| Compound | Space group | Functional | Energy of formation [eV/atom] | expt. |
|---|---|---|---|---|
| monoclinic SnGe4O9 | C2 | r2SCAN meta-GGA | -1.69 | - |
| trigonal BiGaSeO6 | P-31c | r2SCAN meta-GGA | -1.23 | - |
| Ba3FeUS6 | R-3c | r2SCAN+rVV10 | -2.00 | - |
| tetragonal LaRh2P2 | P4/nmm | r2SCAN meta-GGA | -1.23 | - |
| monoclinic Ag2HgGeS4 | Pc | r2SCAN meta-GGA | -0.30 | - |
| Sr5Co2N4 | P4/ncc | r2SCAN meta-GGA | -0.68 | - |
| monoclinic Al4SnS7 | Pc | r2SCAN meta-GGA | -1.14 | - |
| orthorhombic Ba2Ag2ZnO2Se2 | Cmce | r2SCAN meta-GGA | -1.61 | - |
| orthorhombic Zn2Ni11O13 | Immm | r2SCAN+U | -1.29 | - |
| BaCa2P2 | P-3m1 | r2SCAN+rVV10 | -1.36 | - |
| alpha-lithium metagallate | R-3m | r2SCAN meta-GGA | -2.18 | - |
| 1T'-TaTe2 | C2/m | r2SCAN+rVV10 | -0.43 | - |
| orthorhombic PbB5O7F3 | Cmc2_1 | r2SCAN meta-GGA | -2.63 | - |
| layered LiRhO2 | R-3m | r2SCAN meta-GGA | -1.43 | - |
| Sr2EuRuO6 | P21/c | r2SCAN meta-GGA | -2.53 | - |
| CuInSe2 | P-4m2 | r2SCAN+rVV10 | -0.54 | CuInSe2 (I-42d): formation enthalpy = -200 kJ/mol |
| monoclinic Sr(H2PO2)2 (strontium phosphinate) | C2/c | r2SCAN+rVV10 | -1.66 | - |
| trigonal BaSr2Sb2 | P-3m1 | r2SCAN+rVV10 | -1.26 | - |
| monoclinic AgSnO(AsO4) | C2/c | r2SCAN meta-GGA | -1.32 | - |
| BaCa4Se5 | C2/m | r2SCAN+rVV10 | -2.31 | - |
| orthorhombic KCuUS3 | Cmcm | r2SCAN meta-GGA | -1.50 | - |
| orthorhombic MgGe2Te3 | Immm | r2SCAN+rVV10 | -0.33 | - |
| triclinic Ca3CoRhO6 | P-1 | r2SCAN+U | -2.33 | - |
| orthorhombic caesium lead bromide | - | r2SCAN+rVV10 | -1.49 | - |
| triclinic BaAg2SnSeS3 | P1 | r2SCAN+rVV10 | -0.91 | - |
| cubic Mn2Co21B6 | Fm-3m | r2SCAN meta-GGA | -0.11 | - |
| tetragonal MgBeSi2P4 | I-4 | r2SCAN meta-GGA | -0.44 | - |
| tetragonal Cd4BeSe5 | I-4 | r2SCAN+rVV10 | -0.76 | - |
| trigonal MgInGaF6 | P312 | r2SCAN meta-GGA | -2.95 | - |
| NaSm3SiS7 | P63 | r2SCAN meta-GGA | -1.89 | - |
| orthorhombic Ag2S3 | Fdd2 | r2SCAN+rVV10 | 0.02 | - |
| rhombohedral AuRhS2 | R-3m | r2SCAN meta-GGA | -0.50 | - |